At the r2SCAN meta-GGA level, BaAgO₂ (space group Cmcm, No. 63) shows a field gradient Vzz (Ag) of 12.5 ×10²¹ V/m², a field gradient's asymmetry (Ag) of 0.63, a field gradient Vzz (Ba) of 4.97 ×10²¹ V/m², a field gradient's asymmetry (Ba) of 0.94, a quadrupole coupling size (Ba) of 28.4 MHz and a highest NQR line (Ba) of 16.1 MHz.